DFT results

Task: estimate the optB88-vdW//rev-vdW-DF2 result for OH on F/Rh(111) at an F precoverage of 11.9 atoms/nm² (1.01 nm² surface supercell) (remark: the same calculation in rev-vdW-DF2 missed its lab check on clean surfaces).
Answer: E_f (vs. H₂O(g), H₂(g)) 0.29 eV and adsorption energy difference from the bare surface (positive if weaker) 0.33 eV